Calculated properties

With r2SCAN (VASP), we obtain for Al on Ge's site at the I3 (T2) stacking fault on (0001) in Ge (space group P63/mmc) (charge -1) (remark: not checked against measurements) an E_seg at the site nearest the fault plane, negative for binding of 0.004 eV and a minimum segregation energy among sites near the fault, negative if attractive of 0.000 eV.
Calculations on Be on Zn's site at the coherent twin boundary on (111) in ZnTe (space group F-43m) (a rotation twin, charge 0) with PBEsol on r2SCAN geometries (remark: not checked against measurements) yield an E_seg at the site nearest the fault plane, negative for binding of 0.014 eV and a minimum segregation energy among sites near the fault, negative if attractive of -0.003 eV.